When ClO<sub>4</sub>Sb<sub>2</sub>Y [#123] is calculated with LAK, the heat of formation is -2.32 eV atom⁻¹. When Tl2WBr6 [Fm-3m] is calculated with LDA, the heat of formation is -0.85 eV atom⁻¹. We ran MACE-MPA-0 (machine-learned potential) on VPdS2 [P-6m2] and found that its heat of formation is -0.70 eV atom⁻¹. We ran PET-OMat-S (machine-learned potential) on C<sub>6</sub>Ta<sub>2</sub>TiW<sub>3</sub> [#99] and found that its heat of formation is -0.25 eV atom⁻¹. When HfZrSbAs [P-3m1] is calculated with r²SCAN, the heat of formation is -1.04 eV atom⁻¹. When HfTa2VC3 [R3m] is calculated with r²SCAN, the heat of formation is -0.65 eV atom⁻¹. When NbRuSc [#47] is calculated with PET-OMat-S (machine-learned potential), the heat of formation is -0.27 eV atom⁻¹. When F<sub>6</sub>NiSr [#148] is calculated with HSE, the heat of formation is -2.55 eV atom⁻¹. When CdHg<sub>4</sub>Se<sub>2</sub>Te<sub>4</sub>Zn [#5] is calculated with HSE, the heat of formation is -0.33 eV atom⁻¹. When C<sub>3</sub>Ga<sub>4</sub> [#166] is calculated with HSE (remark: doubtful: it includes the strain energy of another functional's geometry), the heat of formation is 0.47 eV atom⁻¹. When Nb3SiC [Cmcm] is calculated with r²SCAN, the heat of formation is -0.74 eV atom⁻¹. We ran r²SCAN on In<sub>4</sub>S<sub>4</sub>SeTe [#12] (remark: doubtful: it includes the strain energy of another functional's geometry) and found that its heat of formation is -0.21 eV atom⁻¹. We ran AM05 on CdS2O7 [P-1] (remark: doubtful: it includes the strain energy of another functional's geometry) and found that its heat of formation is -1.20 eV atom⁻¹. When PbHgSeTe [P4mm] is calculated with PET-OMat-S (machine-learned potential), the heat of formation is -0.22 eV atom⁻¹. We ran GGA-PBEsol on Co<sub>2</sub>NiW [#119] and found that its heat of formation is -0.06 eV atom⁻¹. We ran GGA-PBEsol on Mg<sub>2</sub>PbSe<sub>3</sub> [#11] and found that its heat of formation is -0.98 eV atom⁻¹. When AgScSe<sub>4</sub>Si [#82] is calculated with HSE, the heat of formation is -0.87 eV atom⁻¹. When Sn3Zn3Se5Te [P3m1] is calculated with r²SCAN, the heat of formation is -0.45 eV atom⁻¹. When KCoF3 [P4/mmm] is calculated with GGA-PBEsol (remark: doubtful: it relaxed to a cell whose proportions differ from the given one's by over 8%), the heat of formation is -2.15 eV atom⁻¹. When MgN<sub>2</sub>Ti [#156] is calculated with PET-OMat-S (machine-learned potential), the heat of formation is -1.23 eV atom⁻¹. When Al<sub>3</sub>Cu<sub>3</sub>Pt [#160] is calculated with HSE, the heat of formation is -0.31 eV atom⁻¹. When CdMgO<sub>4</sub>Pb<sub>2</sub> [#25] is calculated with r2SCAN+rVV10 (remark: doubtful: it includes the strain energy of another functional's geometry), the heat of formation is -1.50 eV atom⁻¹. We ran AM05 on AsLaPd [#187] and found that its heat of formation is -1.24 eV atom⁻¹. We ran PET-OMat-S (machine-learned potential) on Sr4CaS5 [I4/mmm] and found that its heat of formation is -2.14 eV atom⁻¹.